DFT results

The (201) surface of BaZr(AsO4)2 (C2/m) was studied in r2SCAN+rVV10, where its ionization potential equals 6.8 eV.